Computed values

[r2SCAN] Na3Cu3P2S8 [P1]: ΔE_f = -0.70 eV atom⁻¹
[HSE06] Pd2Te (001) surface [I4/mmm], 12.3 Å slab: computed energy band gap = 0.00 eV